| Crystal | Symmetry | System | measured | Method | Remark | Magnetic moment [μB per atom] |
|---|---|---|---|---|---|---|
| NiPtFe3Mn | Pmm2, no. 25 | pressure: 2.5 GPa | - | HSE06 | - | 2.31 |
| EuOsGa3 | Pm-3m | - | - | PBE+U | - | 0.46 |
| Ga8Mn3Hf | P3m1, no. 156 | pressure: 6 GPa | - | r2SCAN | - | 0.89 |
| MnRb3Cl5 | I4/mcm, no. 140 | - | - | HISS | - | 0.56 |
| Pt9MnSc2 | I4/mmm, no. 139 | ordered I4/mmm structure with 67% unlike-atom pairs | - | PBEsol | not the ground state | 0.34 |
| Fe3LiC | Pm-3m, no. 221 | - | - | PBEsol | - | 1.00 |
| Sn2Co3Cr2 | R3m, no. 160 | (0001) plane strained biaxially by -1% | - | r2SCAN | doubtful | 0.77 |
| Sn2Mn2U | I4/mmm, no. 139 | - | - | MS0 | not the ground state | 1.83 |
| IrCo3TaTi | R3m, no. 160 | - | - | HSE06 | - | 0.96 |
| Ga4Co5Fe | P4/mmm, no. 123 | under biaxial strain of +1.6% in the (100) plane, other dimensions fixed | - | PBEsol | - | 0.55 |
| AlIrCo | F-43m, no. 216 | ↑↑ spin arrangement | - | WC | - | 0.70 |
| FeCo | P-3m1, no. 164 | - | FeCo (Pm-3m): saturation moment per atom = 2.4 μB (nearly complete atomic order) | PBEsol+SOC | - | 2.16 |
| Co5Cu | Cmmm, no. 65 | - | - | r2SCAN | - | 1.51 |
| ZnPt2Co | P4mm, no. 99 | - | - | AM05+SOC | - | 0.45 |
| VHf2S2Se4 | P3m1, no. 156 | - | - | MS1 | - | 0.12 |
| Ni4Ir5 | I4/mmm, no. 139 | - | - | OFR2 | - | 0.36 |
| Rb2MnF6 | P63mc | spins ferromagnetic | - | r²SCAN+rVV10 | - | 0.33 |
| K2NaUF6 | Fm-3m | - | - | r2SCAN | - | 0.29 |
| C18H19I2FeN6O3S2 | Cc, no. 9 | - | - | rVV10 | doubtful: the run may have ended in a false, metastable or unconverged electronic or spin state | 0.10 |
| CuSiO3 | Pmma, no. 51 | (001) plane strained biaxially by -0.8% | - | LDA | not the ground state | 0.20 |
| GaCrCo2O6 | R3, no. 146 | (0001) plane strained biaxially by +1.6% | - | PBEsol | - | 0.30 |
| Cu3BaO4 | Cmmm, no. 65 | +2.25% [001] uniaxial strain | - | LDA | doubtful | 0.00 |
| VCsCl3 | P63/mmc, no. 194 | (0001) plane strained biaxially by +1.5% | - | HSE06 | doubtful: the run may have ended in a false, metastable or unconverged electronic or spin state | 0.50 |
| FeNa2O4 | Cmcm, no. 63 | - | - | PBE0 | - | 0.29 |